First-principles data

Ta3MnRu2 (P4/mmm, tetragonal), (110) surface plane, 6.4 Å film | r2SCAN | mean nearest-neighbour distance 2.617 Å | slab thickness d between the centres of the outermost atoms 4.562 Å | minimum nearest-neighbour distance 2.506 Å
Sb2SSeI2 (Pm, monoclinic), freestanding sheet, 3 layers | PBEsol+D3(BJ) | electron band mass 0.25 m₀
Mn2Co8Al3In3 (Pm, monoclinic) | PBEsol | magnetic moment 0.59 μB/atom
MgAgP (F-43m, cubic), (110) surface plane, 4.3 Å film | TASK | calculated lowest direct band-gap energy E_dir 1.451 eV